Simulation summary

monoclinic (P21/c) Hf0.5Zr0.5O2 with Lu on 3.12% of the cation sites and Ta on 3.12% of the cation sites (stress-free, one quasi-random Hf15Zr15LuTaO64 cell) was studied in r2SCAN+rVV10, where its Ta effective coordination number equals 6.6, its average bond length l_av of Ta equals 2.045 Å, its O effective coordination number equals 3.4 and its average bond length l_av of O equals 2.133 Å.